1. monoclinic CeAg2SnBr8 in P2/m, No. 10: r²SCAN+rVV10 orbital-resolved DOS at E_F for Ag 4d (eV⁻¹ per Ag atom) 0.15, orbital-resolved DOS at E_F for Ce 5d (eV⁻¹ per Ce atom) 0.11, orbital-resolved DOS at E_F for Ce 4f (eV⁻¹ per Ce atom) 4.92, orbital-resolved DOS at E_F for Sn 5s (eV⁻¹ per Sn atom) 0.77, orbital-resolved DOS at E_F for Sn 5p (eV⁻¹ per Sn atom) 0.021, orbital-resolved DOS at E_F for Br 4p (eV⁻¹ per Br atom) 0.21
2. tetragonal K4IrO5 in I4, No. 79: r2SCAN average K Bader charge 0.84 e, average Ir Bader charge 2.06 e, average O Bader charge -1.08 e
3. rhombohedral Ca2Pd6Ge in R-3m, No. 166: r2SCAN real dielectric function ε_1(633 nm) -1.7, imaginary part of the dielectric function at 633 nm 20
4. monoclinic Y3Au4Ga2 in C2/m, No. 12: r2SCAN 44 component of the elastic stiffness tensor in Voigt notation 44.7 GPa, 55 component of the elastic stiffness tensor in Voigt notation 47.6 GPa, 66 component of the elastic stiffness tensor in Voigt notation 41.4 GPa, 15 component of the elastic stiffness tensor in Voigt notation -16.9 GPa, 25 component of the elastic stiffness tensor in Voigt notation -20.2 GPa, 35 component of the elastic stiffness tensor in Voigt notation -18.8 GPa